Ni3IrZn4 (space group P4/mmm)
functional: r2SCAN
net magnetic moment: 0.0 μB/atom

KCuSiTe$_3$ (space group P2$_1$3, No. 198)
functional: r2SCAN+rVV10
density: 4.35 g/cm³
energy above competing phases: 129 meV/atom
cohesive energy: 3.22 eV/atom

magnesium tin nitride (MgSnN$_2$) (space group P$\bar{4}$m2, No. 115), wavelength: 470, thickness: 500, diameter: 20, bias: 1.2, gap: HSE06, bands: semilocal, hole mobility: 51
functional: a device simulation on DFT inputs
remark: with an input set by hand
mobility of holes in the photodiode: 51.0 cm²/(V s)

ZnHf$_2$N$_2$S$_2$ (space group R$\bar{3}$m, No. 166)
functional: rev-vdW-DF2
formation energy: -1.5 eV/atom

barium osmium iridium boride (BaOsIrB$_2$) (space group Fdd2, No. 43)
functional: r2SCAN
bulk modulus: 163 GPa

ScNb2N2 (space group R-3m)
functional: r2SCAN+D4
computed band gap: 0.0 eV

strontium copper germanide (SrCu$_2$Ge$_2$) (space group I4/mmm, No. 139), (103) surface
functional: r2SCAN+rVV10
surface energy: 1.1 J/m2

VO (space group P63/mmc), temperature: 300, grain: 20
functional: Boltzmann equation in r2SCAN
remark: without scattering by spins
mean lattice thermal conductivity at 300 K by the Boltzmann equation in r2SCAN: 61.80 W/(m K)
lattice thermal conductivity in its worst direction at 300 K by the Boltzmann equation in r2SCAN: 61.26 W/(m K)
ratio of the best direction's lattice thermal conductivity to the worst's at 300 K by the Boltzmann equation in r2SCAN: 1.03
mean lattice thermal conductivity in r2SCAN at 300 K in grains of 20 nm: 14.1 W/(m K)

lanthanum yttrium tin oxide (La$_3$YSn$_4$O$_{14}$) (space group R$\bar{3}$m, No. 166), temperature: 300, mass of: Y, mass: 20.0
functional: Boltzmann equation in r2SCAN, with Y's mass set to 20
share of the lattice thermal conductivity that is tunnelling between modes at 300 K by the Boltzmann equation in r2SCAN, with one element's mass changed: 25.00 %
share of the heat-carrying phonons' scattering that is by four-phonon collisions at 300 K by the Boltzmann equation in r2SCAN, with one element's mass changed: 31.0 %
free path beyond which half of the heat is carried at 300 K by the Boltzmann equation in r2SCAN, with one element's mass changed: 27.4 nm
lattice thermal conductivity along a at 300 K by the Boltzmann equation in r2SCAN, with one element's mass changed: 1.80 W/(m K)
lattice thermal conductivity along b at 300 K by the Boltzmann equation in r2SCAN, with one element's mass changed: 1.80 W/(m K)
lattice thermal conductivity along c at 300 K by the Boltzmann equation in r2SCAN, with one element's mass changed: 3.32 W/(m K)

cesium strontium oxide (Cs$_4$SrO$_3$) (space group Pbca, No. 61)
functional: r2SCAN
formation energy: -1.5 eV/atom

barium gallium aluminum selenide (BaGa$_2$Al$_2$Se$_7$) (space group Pmn2$_1$, No. 31)
functional: r2SCAN
bulk modulus: 28 GPa

Mg-Rh-Ag compound Mg$_2$RhAg (space group Fm$\bar{3}$m, No. 225), (331) surface
functional: PBEsol
surface energy: 1.3 J/m2

AlB2-type YB$_2$, (10$\bar{1}$1) surface
functional: r2SCAN
surface energy: 1.8 J/m2

titanium vanadium molybdenum carbide (Ti$_2$VMoC$_4$) (space group R$\bar{3}$m, No. 166)
functional: r2SCAN
volume: 10 Å³/atom

ErIrBe4 (space group F-43m)
functional: HSE06
remark: 4f levels left out
computed least direct gap: 1.17 eV

lead bismuth manganese oxide (PbBiMnO$_4$) (space group P2$_1$, No. 4)
functional: r2SCAN+U
density: 7.87 g/cm³
energy above competing phases: 12 meV/atom